h-boron nitride, O_{N}–N_{B} pair, at the measured lattice, charge -1, Cs symmetry, atom: the defect's O, with 2 B as neighbours / r2SCAN / B–O–B bond angle: 123 deg